DFT results

With r²SCAN, we obtain for Cu4AgAu3 in I4/mmm, no. 139 an average atomic basin volume of copper from Bader analysis of 11.3 Å3, an average atomic basin volume of silver from Bader analysis of 15.6 Å3 and an average atomic basin volume of gold from Bader analysis of 18.3 Å3.
Calculations on La2YInN in P4/mmm, no. 123 with r2SCAN+rVV10 yield a n(La 5d) per atom summed over filled states of 2.0, a centroid of the occupied La 5d PDOS (E_F = 0) of -1.92 eV, a n(La 4f) per atom summed over filled states of 0.2, a centroid of the occupied La 4f PDOS (E_F = 0) of -2.08 eV, a n(Y 4d) per atom summed over filled states of 1.7 and a centroid of the occupied Y 4d PDOS (E_F = 0) of -1.87 eV.